Calculated properties

r2SCANh gives WSrBa2O6 (space group No. 87) a calculated Eg (direct) of 4.29 eV, a ρ of 6.78 g/cm³ and a decomposition energy (negative if stable) of -39 meV atom⁻¹.